Simulation summary

Al3Ni5 (Cmmm), Al_i, with lattice parameters ordered a < b; PBEsol + transition-state theory with r2SCAN vibrations (remark: the same calculation in r2SCAN missed its lab check on diffusion in compounds; its lowest form is Al on Ni's site plus Ni interstitial; a lower path may exist); log10(D_defect,c / cm² s⁻¹) at 300 °C -14.8
Si adatom on the Pt-terminated (101) surface of I4/mmm Pt2Si, unreconstructed surface, lowest-energy termination; RPBE + transition-state theory with r2SCAN vibrations (remark: the same calculation in r2SCAN missed its lab check on pure metals' adatoms; this ideal face wouldn't be stable in equilibrium); base-10 logarithm of the defect diffusion coefficient (cm²/s) parallel to [010] at 300 °C -5.8; log₁₀ δD (surface mass transport, cm³/s, 100 °C, along [010], stoichiometric) -27.9; log₁₀ δD (surface mass transport, cm³/s, 300 °C, along [010], stoichiometric) -21.7; log₁₀ δD (surface mass transport, cm³/s, 400 °C, along [010], stoichiometric) -20.0
rhodium silicide (Pnma), rhodium-on-silicon-site plus silicon monovacancy pair; r2SCAN + transition-state theory with r2SCAN vibrations (remark: this method missed its lab check on diffusion in compounds; a lower path may exist); log10(D_defect,c / cm² s⁻¹) at 300 °C -15.2
single Si vacancy at the mixed Os/Si-terminated OsSi(110) surface (CsCl type), bulk-terminated surface; RPBE + transition-state theory with r2SCAN vibrations (remark: the same calculation in r2SCAN missed its lab check on pure metals' adatoms; this ideal face wouldn't be stable in equilibrium); base-10 logarithm of the defect diffusion coefficient (cm²/s) parallel to [001] at 300 °C -6.7; log₁₀ δD (surface mass transport, cm³/s, 100 °C, along [001], stoichiometric) -47.0; log₁₀ δD (surface mass transport, cm³/s, 300 °C, along [001], stoichiometric) -33.9; log₁₀ δD (surface mass transport, cm³/s, 400 °C, along [001], stoichiometric) -30.3
the Al vacancy on Al/Rh-terminated CsCl-type RhAl(110), ideal cut; PBEsol + transition-state theory with r2SCAN vibrations (remark: the same calculation in r2SCAN missed its lab check on pure metals' adatoms); base-10 logarithm of the defect diffusion coefficient (cm²/s) parallel to [001] at 300 °C -12.7; log₁₀ δD (surface mass transport, cm³/s, 100 °C, along [001], stoichiometric) -52.2; log₁₀ δD (surface mass transport, cm³/s, 300 °C, along [001], stoichiometric) -37.3; log₁₀ δD (surface mass transport, cm³/s, 400 °C, along [001], stoichiometric) -33.2
cobalt monosilicide (P213), V_Co; RPBE + transition-state theory with r2SCAN vibrations (remark: the same calculation in r2SCAN missed its lab check on diffusion in compounds); lg D of the migrating defect, D in cm² s⁻¹, 300 °C -27.2
self-adatom on the (210) surface of face-centered cubic aluminum, bulk-terminated surface; RPBE + transition-state theory with r2SCAN vibrations (remark: the same calculation in r2SCAN missed its lab check; this ideal face wouldn't be stable in equilibrium); decimal logarithm of the defect diffusivity in cm²/s for surface migration across [001] at 300 °C -7.8
AlRe2 (I4/mmm), V_Re-V_Al divacancy; r2SCAN + transition-state theory with r2SCAN vibrations (remark: this method missed its lab check on diffusion in compounds; a lower path may exist; uses lower magnetic states in which it wasn't relaxed); log10 of the basal-plane defect diffusion coefficient in cm²/s at 300 °C -21.8
Al3Ir (P63/mmc), interstitial Al; PBEsol + transition-state theory with r2SCAN vibrations (remark: the same calculation in r2SCAN missed its lab check on diffusion in compounds; may depend on the cell's size; may not be converged with the cell's size; the crystal distorts easily, so it may depend on the cell); log10 of the basal-plane defect diffusion coefficient in cm²/s at 300 °C -8.8
single yttrium adatom on the yttrium-terminated (010) face of CrB-structured YSi, unreconstructed surface, lowest-energy termination; RPBE + transition-state theory with r2SCAN vibrations (remark: the same calculation in r2SCAN missed its lab check on pure metals' adatoms; uses lower magnetic states in which it wasn't relaxed; this ideal face wouldn't be stable in equilibrium); decimal logarithm of the defect diffusivity in cm²/s for surface migration across [001] at 300 °C -12.5; log10 of the mass-transfer surface diffusivity δs·Ds in cm^3/s across [001] at 100 °C, stoichiometric composition -56.8; log10 of the mass-transfer surface diffusivity δs·Ds in cm^3/s across [001] at 300 °C, stoichiometric composition -40.1; log10 of the mass-transfer surface diffusivity δs·Ds in cm^3/s across [001] at 400 °C, stoichiometric composition -35.5
single Si vacancy at the mixed Sc/Si-terminated ScSi(010) surface (CrB type), unreconstructed surface, lowest-energy termination; PBEsol + transition-state theory with r2SCAN vibrations (remark: the same calculation in r2SCAN missed its lab check on pure metals' adatoms; uses lower magnetic states in which it wasn't relaxed); base-10 logarithm of the defect diffusion coefficient (cm²/s) parallel to [001] at 300 °C -25.1; log₁₀ δD (surface mass transport, cm³/s, 100 °C, along [001], stoichiometric) -72.2; log₁₀ δD (surface mass transport, cm³/s, 300 °C, along [001], stoichiometric) -49.5; log₁₀ δD (surface mass transport, cm³/s, 400 °C, along [001], stoichiometric) -43.2
TaSi2 (P6222), Ta-Si divacancy; PBEsol + transition-state theory with r2SCAN vibrations (remark: the same calculation in r2SCAN missed its lab check on diffusion in compounds; a lower path may exist); log10(D_defect,c / cm² s⁻¹) at 300 °C -26.8
niobium disilicide (P6222), silicon-on-niobium-site plus niobium monovacancy pair; PBEsol + transition-state theory with r2SCAN vibrations (remark: the same calculation in r2SCAN missed its lab check on diffusion in compounds; a lower path may exist); log10 of the basal-plane defect diffusion coefficient in cm²/s at 300 °C -40.1
Al3Ti (I4/mmm), Al vacancy, D022 structure; PBEsol + transition-state theory with r2SCAN vibrations (remark: the same calculation in r2SCAN missed its lab check on diffusion in compounds); log10 of the basal-plane defect diffusion coefficient in cm²/s at 300 °C -8.7
single Si vacancy at the mixed Hf/Si-terminated HfSi(110) surface (FeB type), bulk-terminated surface; RPBE + transition-state theory with r2SCAN vibrations (remark: the same calculation in r2SCAN missed its lab check on pure metals' adatoms; a lower path may exist; uses lower magnetic states in which it wasn't relaxed; another, rearranged cut of this plane is lower; this ideal face wouldn't be stable in equilibrium); base-10 logarithm of the defect diffusion coefficient (cm²/s) parallel to [001] at 300 °C -20.9; log₁₀ δD (surface mass transport, cm³/s, 100 °C, along [001], stoichiometric) -67.5; log₁₀ δD (surface mass transport, cm³/s, 300 °C, along [001], stoichiometric) -46.8; log₁₀ δD (surface mass transport, cm³/s, 400 °C, along [001], stoichiometric) -41.1
zirconium monosilicide (Cmcm), Si_i; r2SCAN + transition-state theory with r2SCAN vibrations (remark: this method missed its lab check on diffusion in compounds; a lower path may exist); log10(D_defect,b / cm² s⁻¹) at 300 °C -23.4
Al vacancy on Al-terminated D019 Al3Y(10-11), unreconstructed surface, lowest-energy termination; PBEsol + transition-state theory with r2SCAN vibrations (remark: the same calculation in r2SCAN missed its lab check on pure metals' adatoms; this ideal face wouldn't be stable in equilibrium); decimal logarithm of the defect diffusivity in cm²/s for surface migration across [010] at 300 °C -16.6; log10 of the mass-transfer surface diffusivity δs·Ds in cm^3/s across [010] at 100 °C, stoichiometric composition -35.3; log10 of the mass-transfer surface diffusivity δs·Ds in cm^3/s across [010] at 300 °C, stoichiometric composition -25.9; log10 of the mass-transfer surface diffusivity δs·Ds in cm^3/s across [010] at 400 °C, stoichiometric composition -23.3
atomic Al adsorbed on the La-terminated (331) surface of Al2La (Strukturbericht C15), unreconstructed surface, lowest-energy termination; RPBE + transition-state theory with r2SCAN vibrations (remark: the same calculation in r2SCAN missed its lab check on pure metals' adatoms; a lower path may exist; this ideal face wouldn't be stable in equilibrium); decimal logarithm of the defect diffusivity in cm²/s for surface migration across [-110] at 300 °C -16.5
Ir-site vacancy at the Ir/Si-terminated surface of the MnP-type IrSi(010) slab, bulk-terminated surface; PBEsol + transition-state theory with r2SCAN vibrations (remark: the same calculation in r2SCAN missed its lab check on pure metals' adatoms; the perfect crystal would probably distort at 0 K; a lower path may exist; this ideal face wouldn't be stable in equilibrium; the crystal distorts easily, so it may depend on the cell); decimal logarithm of the defect diffusivity in cm²/s for surface migration across [100] at 300 °C -24.7
Al adatom on Al-terminated L12 Al3Zr(110), unreconstructed surface, lowest-energy termination; RPBE + transition-state theory with r2SCAN vibrations (remark: the same calculation in r2SCAN missed its lab check on pure metals' adatoms); decimal logarithm of the defect diffusivity in cm²/s for surface migration across [001] at 300 °C -4.8; log10 of the mass-transfer surface diffusivity δs·Ds in cm^3/s across [001] at 100 °C, stoichiometric composition -19.6; log10 of the mass-transfer surface diffusivity δs·Ds in cm^3/s across [001] at 300 °C, stoichiometric composition -16.0; log10 of the mass-transfer surface diffusivity δs·Ds in cm^3/s across [001] at 400 °C, stoichiometric composition -15.0
Al adatom on a D0_22-structured Al3Ta(101) slab terminated by Al atoms, unreconstructed surface, lowest-energy termination; PBEsol + transition-state theory with r2SCAN vibrations (remark: the same calculation in r2SCAN missed its lab check on pure metals' adatoms; this ideal face wouldn't be stable in equilibrium); base-10 logarithm of the defect diffusion coefficient (cm²/s) parallel to [010] at 300 °C -8.8
Si adatom on the FeB-type TiSi(001) surface with mixed Si/Ti termination, unreconstructed surface, lowest-energy termination; PBEsol + transition-state theory with r2SCAN vibrations (remark: the same calculation in r2SCAN missed its lab check on pure metals' adatoms; this ideal face wouldn't be stable in equilibrium); base-10 logarithm of the defect diffusion coefficient (cm²/s) parallel to [010] at 300 °C -10.2
pentatungsten trisilicide (I4/mcm), V_W; RPBE + transition-state theory with r2SCAN vibrations (remark: the same calculation in r2SCAN missed its lab check on diffusion in compounds); log10(D_defect,c / cm² s⁻¹) at 300 °C -24.4
Ta2Si (I4/mcm), Ta on Si's site paired with one Si vacancy; PBEsol + transition-state theory with r2SCAN vibrations (remark: the same calculation in r2SCAN missed its lab check on diffusion in compounds); log10(D_defect,c / cm² s⁻¹) at 300 °C -21.3
IrAl (Pm-3m), Ir-Al divacancy; RPBE + transition-state theory with r2SCAN vibrations (remark: the same calculation in r2SCAN missed its lab check on diffusion in compounds; a lower path may exist); lg D of the migrating defect, D in cm² s⁻¹, 300 °C -23.4
Al adatom on Al4Ca(112) (I4/mmm phase, Al-terminated), unreconstructed surface, lowest-energy termination; RPBE + transition-state theory with r2SCAN vibrations (remark: the same calculation in r2SCAN missed its lab check on pure metals' adatoms); decimal logarithm of the defect diffusivity in cm²/s for surface migration across [-110] at 300 °C -8.2; log10 of the mass-transfer surface diffusivity δs·Ds in cm^3/s across [-110] at 100 °C, stoichiometric composition -26.1; log10 of the mass-transfer surface diffusivity δs·Ds in cm^3/s across [-110] at 300 °C, stoichiometric composition -20.4; log10 of the mass-transfer surface diffusivity δs·Ds in cm^3/s across [-110] at 400 °C, stoichiometric composition -18.8
adatom of aluminum on the C15 Al2Sc(111) surface with aluminum as the outermost layer, unreconstructed surface, lowest-energy termination; PBEsol + transition-state theory with r2SCAN vibrations (remark: the same calculation in r2SCAN missed its lab check on pure metals' adatoms); log10 D of the defect itself, not weighted by its concentration, in cm²/s at 300 °C -10.3; lg(δD) for surface mass transport, δD in cm³/s, T = 100 °C, stoichiometric crystal -32.3; lg(δD) for surface mass transport, δD in cm³/s, T = 300 °C, stoichiometric crystal -24.3; lg(δD) for surface mass transport, δD in cm³/s, T = 400 °C, stoichiometric crystal -22.0
Ti5Si3 (P63/mcm), Ti-Si divacancy; PBEsol + transition-state theory with r2SCAN vibrations (remark: the same calculation in r2SCAN missed its lab check on diffusion in compounds); log10(D_defect,c / cm² s⁻¹) at 300 °C -11.1
adatom of calcium on the C15 Al2Ca(100) surface with calcium as the outermost layer, unreconstructed surface, lowest-energy termination; RPBE + transition-state theory with r2SCAN vibrations (remark: the same calculation in r2SCAN missed its lab check on pure metals' adatoms; this ideal face wouldn't be stable in equilibrium); log10 D_fast (defect diffusivity in cm²/s along the faster of two orthogonal surface axes, 300 °C) -6.5; log₁₀(δD_s in cm³/s) at 100 °C (faster of two orthogonal surface directions, stoichiometric crystal) -23.6; log₁₀(δD_s in cm³/s) at 300 °C (faster of two orthogonal surface directions, stoichiometric crystal) -18.4; log₁₀(δD_s in cm³/s) at 400 °C (faster of two orthogonal surface directions, stoichiometric crystal) -17.0
Al adatom on CuAl(110) (C2/m phase, Al-terminated), ideal bulk cut, most stable termination, unit cell with β = 125°; PBEsol + transition-state theory with r2SCAN vibrations (remark: the same calculation in r2SCAN missed its lab check on pure metals' adatoms; this ideal face wouldn't be stable in equilibrium; the path runs obliquely to this direction); base-10 logarithm of the defect diffusion coefficient (cm²/s) parallel to [1-10] at 300 °C -6.7
adsorbed scandium atom on the Al/Sc-terminated (100) facet of Al3Sc in the cubic L1_2 phase, unreconstructed surface, lowest-energy termination; RPBE + transition-state theory with r2SCAN vibrations (remark: the same calculation in r2SCAN missed its lab check on pure metals' adatoms; uses lower magnetic states in which it wasn't relaxed); log10 D of the defect itself, not weighted by its concentration, in cm²/s at 300 °C -5.5; lg(δD) for surface mass transport, δD in cm³/s, T = 100 °C, stoichiometric crystal -46.4; lg(δD) for surface mass transport, δD in cm³/s, T = 300 °C, stoichiometric crystal -33.4; lg(δD) for surface mass transport, δD in cm³/s, T = 400 °C, stoichiometric crystal -29.8
Mo vacancy on Mo/Si-terminated A15 Mo3Si(100), unreconstructed surface, lowest-energy termination; PBEsol + transition-state theory with r2SCAN vibrations (remark: the same calculation in r2SCAN missed its lab check on pure metals' adatoms); log₁₀[D/(cm² s⁻¹)] of the defect itself at 300 °C in the slower of two perpendicular surface directions -27.5; log10 of the surface mass-transport diffusion coefficient times surface layer thickness (δD_s, cm³/s) at 100 °C, slower of two perpendicular in-plane axes, stoichiometric crystal -61.5; log10 of the surface mass-transport diffusion coefficient times surface layer thickness (δD_s, cm³/s) at 300 °C, slower of two perpendicular in-plane axes, stoichiometric crystal -42.9; log10 of the surface mass-transport diffusion coefficient times surface layer thickness (δD_s, cm³/s) at 400 °C, slower of two perpendicular in-plane axes, stoichiometric crystal -37.8